Simulation summary

According to DFT (PBE), AuAg3 (space group P6_3/mmc) has a density of states within about 0.2 eV of the Fermi energy of 0.294 states/eV per atom. At the DFT (r2SCAN) level, MoP (space group P-6m2) shows a density of states within about 0.2 eV of the Fermi energy of 0.372 states/eV per atom and an average Fermi velocity of 6.410 10⁵ m/s. At the DFT (PBEsol) level, SrCu2Ge2 (space group I4/mmm) shows a density of states within about 0.2 eV of the Fermi energy of 0.313 states/eV per atom. According to DFT (r2SCAN), TiNbRuAl2 (space group I4mm) has a density of states within about 0.2 eV of the Fermi energy of 0.633 states/eV per atom. According to DFT (r2SCAN), the (100) surface of Ni2InSb (space group Pmn2_1) (5.8 Å film) has a density of states within about 0.2 eV of the Fermi energy of 0.597 states/eV per atom. According to DFT (PBE), the (11-20) surface of Al2CS (space group R3m) (10.2 Å film) has a density of states within about 0.2 eV of the Fermi energy of 0.242 states/eV per atom. According to LDA (VWN), the (11-20) surface of TaN (space group P-6m2) (8.7 Å film) has a density of states within about 0.2 eV of the Fermi energy of 0.511 states/eV per atom. At the DFT (PBEsol) level, Pt2Ni3 (space group C2/m) shows a density of states within about 0.2 eV of the Fermi energy of 1.549 states/eV per atom, a spin polarisation near the Fermi level of -71.00 % and a largest atomic spin magnetic moment of 0.764 μ_B. According to DFT (PBE), a slab model of the (110) surface of CaLaCd2 (about 11 Å thick, with Sc for the outermost Ca) has a density of states within about 0.2 eV of the Fermi energy of 1.055 states/eV per atom. At the revPBE level, the (10-10) surface of CoZn (space group P6/mmm) (7.1 Å film) shows a density of states within about 0.2 eV of the Fermi energy of 0.917 states/eV per atom, a spin polarisation near the Fermi level of -66.37 % and a largest atomic spin magnetic moment of 1.492 μ_B. At the DFT (PBE) level, the (010) surface of SnGe2 (space group Imm2) (19.3 Å film, hydrogen-capped) (remark: doubtful) shows a density of states within about 0.2 eV of the Fermi energy of 0.018 states/eV per atom. At the DFT (PBE) level, the (110) surface of TiRhCoAl (space group P4mm) (4.2 Å film) shows a density of states within about 0.2 eV of the Fermi energy of 0.784 states/eV per atom.